Calculated properties

[rev-vdW-DF2] surface reaction Mo(HCl)(NH₂)Cl₄(ads) → Mo(NH₂)Cl₄(ads) + HCl(ads) on Mo/N-terminated β-Mo₂N(001) (remark: this method missed its lab check): activation energy (Ea) relative to the adsorbed reactant state = 0.04 eV
[r2SCAN] Ag impurity at a coherent Ir(111)–Ru(0001) interface, replacing one Ir atom 1.1 Å from the interface, one solute per 0.77 nm², 1:1 commensurate surface cells, twist angle 0°, in-plane strains of 0.5% and 0.5% in Ru (remark: not checked against measurements; an idealized interface, with no sites tried inside the Ru): E_seg relative to a substitutional site in bulk Ir (negative if bound) = 0.18 eV
[optB88-vdW//rev-vdW-DF2] atomic H adsorbed on Ir(211) precovered with 2.2 (EtCp) per nm², 1.82 nm² cell (remark: the same calculation in rev-vdW-DF2 missed its lab check on clean surfaces; the clean surface's cell may differ in width): ΔE_ads relative to the clean surface (positive = weaker adsorption) = 0.11 eV
[DD-PBE0 on HSE06 geometries] monoclinic hafnia [P2₁/c], tantalum–zirconium complex (Ta(Hf)–Zr(Hf)), charge -1, spin 1, about C1 symmetry, nucleus: Hf with 7 O at 2.06 to 2.24 Å, 4.04 Å from the atom with the most spin: Voronoi atomic spin population ρ = 0.010 electrons
[r2SCAN] amorphous In-Zn oxide (In:Zn = 1:5), Zn atom (bonded to 4 O; 2.60 Å from the defect) at interstitial H (charge +1; as a hydroxyl; nearest metals Zn at 2.3 Å, Zn at 2.3 Å, Zn at 2.6 Å, Zn at 2.6 Å and Zn at 2.7 Å) (remark: such values missed their lab check; a learned potential made the glass): ⁶⁷Zn quadrupole coupling constant (C_Q) = 17.2 MHz, asymmetry parameter of the nuclear quadrupole interaction = 0.48
[PBEsol ΔSCF on r2SCAN+rVV10 geometries] (0001)-oriented wurtzite-phase ZnO, surface-hydroxylated to 5.6 bridging OH groups/nm², surface O atom (bonded to Zn, and to B of the adsorbate; accepting an H bond from O; 0.5 Å above the adsorbate-free surface's top heavy atom) beside intact adsorbed BCl3, adsorption density 0.92 nm⁻² (remark: its lab check passed, but had no case like this; the slab has an unscreened polarization field; the slab's own field lowers the top's lines by roughly 0.2 eV against the substrate's; at best metastable, as a reacted form is lower; a bond of the surface opens): binding energy Eb of the oxygen 1s level with respect to the vacuum level of the surface without adsorbates (calibrated to one measured line) = 533.79 eV, O 1s chemical shift referenced to the substrate's own O 1s line = 0.26 eV
[HSE06-D3(BJ) on r2SCAN+rVV10 geometries] bilayer of GaSe-type GaInS2 (S-Ga-In-S from the bottom) on HfSe2 in AbC AccA stacking, stacking listed bottom to top, anions in uppercase, layers strained to a common in-plane lattice constant (remark: not checked against measurements): electrostatic potential step Δφ across the slab (vacuum above minus below) = -405.2 mV
[HSE06-D3(BJ)//r2SCAN+rVV10] Si(111):H (one H per top-layer Si), reaction Si-H* + SiH(NMe2)3 → Si-SiH(NMe2)2* + HNMe2 (ligand exchange on a hydrogen-ended surface), in-plane supercell area of 1.15 nm² (remark: its k-points omit Γ, so the gap may be too wide; the saddle covers only part of the step): calculated electronic gap of the thin slab model with its surface states in the TS structure = 1.85 eV
[PBEsol] Cu [Fm-3m], solute Bi on the (111) surface, unreconstructed, with the A step (close-packed, with a square microfacet), on the vicinal (557) surface with terraces 12.4 Å wide, one Bi per 7.6 Å of step, with Bi as an adatom on the terrace, in an fcc hollow: z − z(unrelaxed terrace) = 2.04 Å, shortest bismuth-copper distance = 2.59 Å
[r2SCAN ΔSCF on HSE06 geometries] epitaxial Al₀.₂₅Ga₀.₇₅N on GaN(0001) with no misfit strain relaxation, N atom (bonded to 4 Ga at 1.91 to 1.97 Å; 2.6 Å from the defect's centre; 1.6 Å into the GaN from the interface at the Ga face (0001) of GaN) at an N vacancy with added F (charge 0; 2.2 Å into the GaN from the interface at the Ga face (0001) of GaN) in a stack (remark: atoms' shifts narrowly missed their lab check; one small model of the interface; the alloy is an ordered stand-in): N 1s core-level shift relative to the same atom in the defect-free structure = 0.00 eV
[harmonic transition-state theory on rev-vdW-DF2] *CHCC(O)CHCHCC → *CHCCCHCHCC + *O over Rh(100) (remark: this method missed its lab check on barriers): log10 of the rate constant of the forward reaction in s⁻¹ at 200 °C = 0.7, log10 of the rate constant of the forward reaction in s⁻¹ at 300 °C = 2.9, log10 of the rate constant of the forward reaction in s⁻¹ at 400 °C = 4.4, lg(k_rev/s⁻¹) at 300 °C, site-normalised, unit coverages = 0.5
[rev-vdW-DF2] decomposition of adsorbed SiH(CH₃)₃ to adsorbed SiH(CH₃)₂ and adsorbed CH₃ on Mo(110) with 8.0 preadsorbed Cl atoms per nm², in-plane cell area 1.12 nm² (remark: the barrier may be too high, as the path starts above the reactants' lowest state; the layer rearranges into a higher form than its reference, and a lower one may exist): transition-state C–Si bond length for the bond being broken = 2.52 Å, ν‡ (magnitude of the imaginary frequency, fixed slab) = 168 cm^-1, total net Bader charge of the adsorbed species in the TS geometry = -0.38 e, ΔE_ZPE‡ for the forward reaction = -0.01 eV
[HSE06 on r2SCAN geometries] amorphous gallium zinc oxide with an atomic Ga:Zn ratio of 5:1, Ga atom (with a share of the trapped electrons; neighbours O at 1.87, 1.99 and 2.01 Å; nearest metal Ga at 2.53 Å; 1.18 Å from the defect) at an O vacancy with one H 2.0 Å away (charge -1; as H on metal; the missing O was bonded to 3 Ga; the metals nearest to the vacant site are Ga at 1.2 Å, Ga at 1.5 Å, Ga at 2.9 Å, Ga at 3.3 Å and Ga at 3.5 Å) (remark: such values missed their lab check; a learned potential made the glass; metals trap two of the electrons; includes a lasting rearrangement of the glass): ⁷¹Ga quadrupole coupling constant (C_Q) = 30.3 MHz, asymmetry parameter of the nuclear quadrupole interaction = 0.79
[HISS] monoclinic zirconium dioxide, titanium replacing zirconium (Ti(Zr)), total magnetization (μB): 1 for q = -1, 2 for q = -2 (remark: such values missed their lab check): lattice relaxation energy in charge state -1, starting from the relaxed structure of charge state -2 = 1.03 eV, electron–phonon coupling strength (Huang–Rhys factor) in charge state -1, from the geometry of charge state -2 = 16, accepting-mode phonon energy ħΩ for charge state -1, along the -1/-2 configuration coordinate = 60 meV, lattice relaxation energy in charge state -2, starting from the relaxed structure of charge state -1 = 0.94 eV, electron–phonon coupling strength (Huang–Rhys factor) in charge state -2, from the geometry of charge state -1 = 15, accepting-mode phonon energy ħΩ for charge state -2, along the -1/-2 configuration coordinate = 55 meV
[rev-vdW-DF2 on r2SCAN+rVV10 geometries] h-BN monolayer (free-standing) with a divacancy, plus one Si atom (remark: barely checked against measurements): BE at the most stable site (vs. gas-phase atom, positive if bound) = 8.73 eV
[r2SCAN+rVV10] S-adsorbed Ag(111) (θ = 13.9 S/nm², initially adsorbate-free surface), reaction H2S(g) → S(surface) + H2(g), surface area of 0.86 nm² per cell (remark: this method missed its lab check; a rebuilt layer, which a real surface needn't reach): integral reaction energy at this coverage, averaged from zero coverage = -0.29 eV